DFT results

| formula | system | method | remark | result |
|---|---|---|---|---|
| amorphous In-Ga oxide (In:Ga = 3:1) | O atom (bonded to 3 In and 1 Ga at 2.10 to 2.25 Å), defect-free, quenched sample 8 | r²SCAN | such values missed their lab check; a learned potential made the glass | quadrupole coupling C_Q of ¹⁷O 1.93 MHz; field-gradient asymmetry η 0.36 |
| amorphous Ga-Zn oxide (Ga:Zn = 1:2) | O atom (bonded to 1 Ga and 3 Zn; 3.29 Å from the defect) at interstitial H (charge +1; as a hydroxyl; nearest metals Zn at 2.3 Å, Zn at 2.4 Å, Ga at 2.5 Å, Zn at 2.5 Å and Zn at 2.5 Å) | r²SCAN | such values missed their lab check; a learned potential made the glass | quadrupole coupling C_Q of ¹⁷O -2.64 MHz; field-gradient asymmetry η 0.22 |
| In-Ga-Zn oxide (amorphous, 2:1:2 metal atomic ratio) | O atom (bonded to 2 In, 1 Ga and 1 Zn; to 2 In and 1 Ga without the defect; 2.00 Å from the defect) at an O vacancy (charge +2; the missing O was bonded to 2 In, 1 Ga and 1 Zn; nearest metals Ga at 1.6 Å, Zn at 2.1 Å, In at 2.6 Å, In at 2.8 Å and Zn at 3.4 Å) | HSE06 on r2SCAN geometries | such values missed their lab check; a learned potential made the glass | quadrupole coupling C_Q of ¹⁷O 4.31 MHz |
| amorphous In-Zn oxide (In:Zn = 2:1) | O atom (bonded to 3 In; to 4 In without the defect; 2.35 Å from the defect) at an O vacancy holding two H (charge 0; as two H on metals; the missing O was bonded to 4 In; nearest metals In at 2.1 Å, In at 2.3 Å, In at 2.4 Å, In at 2.8 Å and Zn at 3.7 Å) | HSE06 on r2SCAN geometries | such values missed their lab check; a learned potential made the glass | quadrupole coupling C_Q of ¹⁷O 5.69 MHz |